Task: estimate the HSE06 result for a neutral Sc vacancy in ScCrO3 (Pnma) (40-atom cell) (remark: not the ground state).
Answer: calculated widest gap near the Fermi level 1.945 eV, calculated gap between filled and empty levels 0.513 eV, net spin moment of the cell 21 μB and largest spin moment on one atom 2.503 μB